Within MACE-MPA-0 (machine-learned potential), Zr2HfO6 (P-3m1) (at 2.5 GPa) is found to have a wavenumber of the lowest-lying optical phonon at the Brillouin zone centre (negative if imaginary) of 87.44 1/cm.
Pt$_3$Li (Pm$\bar{3}$m) was studied in PET-OMAD-S (machine-learned potential), where its wavenumber of the lowest-lying optical phonon at the Brillouin zone centre (negative if imaginary) equals 123.8 1/cm.
zinc germanium dinitride (R3m) was studied in SevenNet-0+D3(BJ) (machine-learned potential), where its wavenumber of the lowest-lying optical phonon at the Brillouin zone centre (negative if imaginary) equals 127.2 1/cm.
CdHgSTe (R3m) (+1.5% biaxial strain in the (0001) plane) was studied in PET-OMAD-S (machine-learned potential), where its wavenumber of the lowest-lying optical phonon at the Brillouin zone centre (negative if imaginary) equals 22.08 1/cm.